DFT results

titanium nitride (TiN) (No. 225), vacancy-mediated migration of potassium, substitutional on the Ti site, paired with V_Ti by RPBE on r2SCAN geometries (remark: the same calculation in r2SCAN missed its lab check) → activation energy of diffusion at a fixed vacancy concentration 3.19 eV
clean Ta(110), Cl atom (bonded to 3 Ta of the surface; one of 2 alike) of the adsorbed product of the step SiH2Cl* → SiH2* + Cl* (earlier: SiH2Cl2 dissociates at its bond to Cl), adsorbed at an areal density of 0.81/nm² by PBEsol ΔSCF on r2SCAN+rVV10 geometries (remark: not checked against measurements; the product may have lower forms) → core-level Cl 2p3/2 binding-energy shift (relative to Cl bonded to Si in gaseous SiH2Cl2, after adding the adsorbate-free surface's work function) -1.83 eV